rev-vdW-DF2 gives subsurface interstitial N under the Si-terminated hexagonal MoSi2(10-11) surface (the most weakly bound atom of an adsorbed layer of 9.8 N atoms/nm² (7 per cell), with the others left on the surface, most stable site 2.15 to 4.3 Å deep) (remark: the layer reconstructs the surface, and other reconstructions may be lower; a whole plane shifted sideways, so it may depend on the slab's size) a z(N) − z(top atoms of clean surface) of -2.34 angstrom, a shortest d(N–Si) of 1.77 angstrom, a shortest d(N–Mo) of 2.01 angstrom, a r(N···N) to the closest other N in the layer of 3.27 angstrom and a QTAIM charge of N of -1.90 e.
rev-vdW-DF2 gives the activated complex for nitrogen diffusion into the (100) face of tungsten (1.2 N atoms per nm², between the lowest-energy surface and subsurface (depth ≤ 2.15 Å) sites) a z(N) − z(top atoms of clean surface) of -2.22 angstrom, a shortest d(N–W) of 1.96 angstrom and a QTAIM charge of N of -1.42 e.
rev-vdW-DF2 gives N absorbed interstitially below the stepped Mo(321) surface (least tightly bound of 3 adsorbed N per cell (5.4 per nm²), incorporated at its most favorable site 2.15 to 4.3 Å into the slab, with the others kept on the surface) (remark: a whole plane shifted sideways, so it may depend on the slab's size) a z(N) − z(top atoms of clean surface) of -3.48 angstrom, a shortest d(N–Mo) of 1.98 angstrom, a r(N···N) to the closest other N in the layer of 4.56 angstrom and a QTAIM charge of N of -1.44 e.